DFT results

CsCl-type CsAu in Pm-3m, at 1 GPa by HSE06@PBE -> theoretical VBM–CBM gap 1.0 eV; vs measured: CsAu (CsCl type, Pm-3m) at ambient pressure: optical gap = 2.6 eV (298 K)
trigonal VWS₂Se₂ in #156, lattice parameters set to TaWS₂Se₂ values by DFT-LDA -> theoretical VBM–CBM gap 0.0 eV